Simulation summary

Q: What does DFT (LDA) give for α-sodium monouranate (+1.5% shear, axes [010] and [100]) (remark: doubtful)?
A: The electron effective mass m* is 7.99 m_e.

Q: What does DFT (r2SCAN) give for praseodymium oxysulfide in P-3m1 ((11-20) biaxial strain, ε = +1%)?
A: The largest local spin magnetic moment μ_spin is 1.835 Bohr magnetons.

Q: What does hybrid DFT (HSE06) give for SnWO5 in C2 (+3% uniaxial deformation along [010])?
A: The theoretical VBM–CBM gap is 3.85 eV.

Q: What does DFT-PBEsol give for RbUO3 in Pm-3m?
A: The net magnetization is 0.20 Bohr magnetons per atom.